DFT results

Cd₅HgS₄Se₂ in P3m1, Seᵢ[0] defect, simulation box of 36 atoms by r²SCAN → calculated largest energy gap near the Fermi level 0.556 eV, calculated HOMO-LUMO gap 0.556 eV
Ti2Mo8Ge3Si3 in P1 by TM → electronic DOS in a window of about ±0.4 eV centered on the Fermi energy 0.583 states/eV per atom
WCoPt₂ in I4/mmm by GGA-PBEsol → magnetic moment 0.14 μB/atom
CaB₂S₄ in Cc, V_Ca[0] defect, simulation box of 42 atoms by GGA-PBEsol (remark: doubtful) → largest local magnetic moment (spin contribution) 0.109 μ_B